{"compound": "SrMgAl", "space_group": "P4/nmm", "method": "r²SCAN+SOC", "formation energy per atom [eV per atom]": -0.18}
{"compound": "CaLaS2", "space_group": "No. 123", "method": "PET-OMAD-S (machine-learned potential)", "formation energy per atom [eV per atom]": -2.13}
{"compound": "Sc2V2O7", "space_group": "No. 12", "method": "HSE06", "formation energy per atom [eV per atom]": -3.11}
{"compound": "CsNaSn2Sb2", "space_group": "No. 164", "method": "SevenNet-l3i5 (machine-learned potential)", "formation energy per atom [eV per atom]": -0.25}
{"compound": "TaFeIrAl", "space_group": "No. 216", "method": "revTPSS", "formation energy per atom [eV per atom]": -0.57}
{"compound": "GaAl3N2P2", "space_group": "No. 156", "method": "HSE06", "remark": "doubtful: it includes the strain energy of another functional's geometry", "formation energy per atom [eV per atom]": -0.57}
{"compound": "Ti2Ge", "space_group": "No. 189", "method": "HSE06", "remark": "doubtful: it includes the strain energy of another functional's geometry", "formation energy per atom [eV per atom]": -0.69}
{"compound": "Au2ZnSiS4", "space_group": "I-42m", "method": "PBEsol", "formation energy per atom [eV per atom]": -0.34}
{"compound": "SrHgIn2Ge", "space_group": "No. 107", "method": "optB88-vdW", "remark": "doubtful: it includes the strain energy of another functional's geometry", "formation energy per atom [eV per atom]": -0.27}
{"compound": "V5Ni", "space_group": "No. 10", "method": "r2SCAN", "formation energy per atom [eV per atom]": -0.06}
{"compound": "PtNiS4", "space_group": "No. 10", "method": "rVV10", "formation energy per atom [eV per atom]": -0.41}
{"compound": "Mg3ZnTe4", "space_group": "No. 121", "method": "WC", "remark": "doubtful: it includes the strain energy of another functional's geometry", "formation energy per atom [eV per atom]": -0.72}
{"compound": "La3Y2LuSb3Bi3", "space_group": "No. 8", "method": "mBEEF", "remark": "doubtful: it includes the strain energy of another functional's geometry", "formation energy per atom [eV per atom]": -1.19}
{"compound": "Ga2Al5As7", "space_group": "No. 160", "method": "AM05", "remark": "doubtful: it includes the strain energy of another functional's geometry", "formation energy per atom [eV per atom]": -0.40}
{"compound": "Zr4C5", "space_group": "No. 87", "method": "PBEsol", "formation energy per atom [eV per atom]": -0.02}
{"compound": "MgZn5Se6", "space_group": "No. 25", "method": "N12", "formation energy per atom [eV per atom]": -0.71}
{"compound": "KGaTe2", "space_group": "No. 140", "method": "SCAN+rVV10", "formation energy per atom [eV per atom]": -0.76}
{"compound": "TiNiCuIn", "space_group": "No. 216", "method": "SCAN+rVV10", "formation energy per atom [eV per atom]": -0.33}
{"compound": "Ba3PbZr2O9", "space_group": "No. 164", "method": "MACE-MPA-0 (machine-learned potential)", "formation energy per atom [eV per atom]": -2.87}
{"compound": "SnGe4", "space_group": "No. 160", "method": "OFR2", "remark": "doubtful: it includes the strain energy of another functional's geometry", "formation energy per atom [eV per atom]": 0.04}
{"compound": "LaSc2Ga2", "space_group": "No. 139", "method": "rVV10", "remark": "doubtful: it includes the strain energy of another functional's geometry", "formation energy per atom [eV per atom]": -0.47}
{"compound": "Hf3ZrSn2C2", "space_group": "No. 156", "method": "BLYP", "formation energy per atom [eV per atom]": -0.74}
{"compound": "InAl3BP5", "space_group": "No. 160", "method": "PBEsol", "formation energy per atom [eV per atom]": -0.27}
{"compound": "HfSnSi2CGe3", "space_group": "Cm", "method": "HSE06", "formation energy per atom [eV per atom]": 0.26}